Computed values

At the r2SCAN+rVV10 level, Ca4PbBiF (space group Cmcm) shows an average Bader volume of Ca of 15.6 Å3, an average Bader volume of Pb of 58.3 Å3, an average Bader volume of Bi of 56.5 Å3 and an average Bader volume of F of 14.6 Å3.
According to r2SCAN, Sn-119 Moessbauer spectrometry of Ag3Pd4Sn (space group I4/mmm) has an isomer shift (IS) at the Sn site relative to CaSnO3 or SnO2 of 1.58 mm/s, a quadrupolar splitting for Sn of -0.24 mm/s, a V_zz at the Sn nucleus of 2.91 ×10²¹ V/m² and a tin electric field gradient (EFG) asymmetry parameter of 0.00.
According to r2SCAN+rVV10, SnTe2 (tin ditelluride) (space group Pbca) has a N(E_F) including spin-orbit coupling of 0.23 per eV per atom.
At the r2SCAN level, PdPtRhZr (space group Pmmm) shows an electron occupation of the 5d subshell per platinum atom of 8.9 and an occupied Pt 5d band centre relative to E_F of -3.48 eV.
According to r2SCAN, Ca2O6PdSc (space group P2_1/c) has a bulk modulus K of 162 GPa.
According to r2SCAN, MgPt2RhO6 (space group Cmmm) has an interband imaginary permittivity ε″ at 3 eV of 8.0 and an interband imaginary permittivity ε″ at 5 eV of 6.2.
At the r2SCAN level, Mn3CoIr12 (space group P4/mmm) shows a V_zz at the Co nucleus of -1.43 ×10²¹ V/m², a cobalt electric field gradient (EFG) asymmetry parameter of 0.00, a magnitude of the Co quadrupole coupling constant of 14.5 MHz and a highest nuclear quadrupole resonance frequency of cobalt of 3.11 MHz.
At the r2SCAN level, YNi2Sn (space group P63/mmc) shows a mean net atomic charge of Y from Bader analysis of 1.68 e, a mean net atomic charge of Ni from Bader analysis of -0.75 e and a mean net atomic charge of Sn from Bader analysis of -0.18 e.
At the r2SCAN+rVV10 level, Pu3Rb4ScSe8 (space group R-3m) shows an electron occupation of the 4p subshell per rubidium atom of 6.0, a centroid of the occupied Rb 4p PDOS (E_VBM = 0) of -11.56 eV, an electron occupation of the 3d subshell per scandium atom of 1.5, an electron occupation of the 6d subshell per plutonium atom of 2.0, an electron occupation of the 5f subshell per plutonium atom of 5.3 and a centroid of the occupied Pu 5f PDOS (E_VBM = 0) of -0.74 eV.
At the r2SCAN + SOC level, AsNbO5 (space group Pna2_1) shows a r2SCAN+SOC band gap of 3.33 eV.
At the r2SCAN+rVV10 level, Br4I2PdRb2 (space group I4/mmm) shows a mean net atomic charge of Rb from Bader analysis of 0.87 e, a mean net atomic charge of Pd from Bader analysis of 0.47 e, a mean net atomic charge of I from Bader analysis of -0.12 e and a mean net atomic charge of Br from Bader analysis of -0.49 e.
According to r2SCAN, CuMg4Y (space group Pmma) has a perceptual lightness L* of 88, a color coordinate a* of -1, a b* value of 4 and a chroma C* of 4.
At the r2SCAN level, Nb4Rh3Ir (space group Pmmm) shows an electron occupation of the 4d subshell per niobium atom of 4.1, an occupied Nb 4d band centre relative to E_F of -2.53 eV, an electron occupation of the 4d subshell per rhodium atom of 8.2, an occupied Rh 4d band centre relative to E_F of -2.96 eV, an electron occupation of the 5d subshell per iridium atom of 7.9 and an occupied Ir 5d band centre relative to E_F of -3.31 eV.
At the r2SCAN level, Pb2O(SeO4) (space group C2/m) shows an electron occupation of the 2p subshell per oxygen atom of 4.9 and a centroid of the occupied O 2p PDOS (E_VBM = 0) of -2.81 eV.
According to r2SCAN, Y3MgCo (space group P-1) has an enthalpy of formation of -0.04 eV atom⁻¹.
At the r2SCAN shifted to the HSE06 gap level, ILaNiO6 (space group P312) shows a zero-frequency electronic refractive index of 1.91, an ε_∞ of 3.66, a n(589 nm) of 1.95, a Δn (long-wavelength limit) of 0.039, a refractive-index anisotropy at 589 nm of 0.046 and an Abbe number V_d of 37.
At the r2SCAN level, VMnSi (space group P-62m) shows a computed bandgap energy of 0.00 eV.
At the r2SCAN level, CoCuPt6 (space group Fm-3m) shows an unscreened Drude plasma energy of 5.74 eV, a localized surface plasmon resonance quality factor −ε_1/ε_2 at 633 nm of 0.81, an α_s (opaque sample) of 25 %, a luminous transmittance T_lum for a 10 nm thin film of 18 % and an avg. Im ε_inter for λ from 800 to 2500 nm of 74.
According to r2SCAN, GeO2 (germanium oxide) (space group C2/c) has an energy separation ΔE to the next valence band of 0.00 eV.
At the HSE06 level, CaF6Nb (space group C2/m) shows a computed bandgap energy of 2.24 eV.
At the r2SCAN+rVV10 level, PuRb4S12U3 (space group Im-3m) shows an enthalpy of formation of -1.59 eV atom⁻¹.
According to r2SCAN, CaNi2Ge (space group P63/mmc) has an electron occupation of the 3d subshell per nickel atom of 9.0, an occupied Ni 3d band centre relative to E_F of -1.90 eV, an electron occupation of the 4s subshell per germanium atom of 1.5, an occupied Ge 4s band centre relative to E_F of -9.49 eV, an electron occupation of the 4p subshell per germanium atom of 3.6 and an occupied Ge 4p band centre relative to E_F of -3.57 eV.
According to r2SCAN, CuNb3Pd (space group I4mm) has a Drude plasma energy ħΩ_p of 4.33 eV, a √⟨v_F²⟩ of 4.34 ×10⁵ m/s, a bulk resistivity × electron mean free path of 12.8 ×10⁻¹⁶ Ω m², a minimum plasma energy ħω_p of 3.14 eV, a maximum plasma frequency of 4.81 eV and a figure of merit ρλ along the optimal transport axis of 10.1 ×10⁻¹⁶ Ω m².
At the r2SCAN level, AgCr4GaSe8 (space group F-43m) shows an average Bader volume of Ag of 22.3 Å3, an average Bader volume of Ga of 15.8 Å3, an average Bader volume of Cr of 10.9 Å3 and an average Bader volume of Se of 27.5 Å3.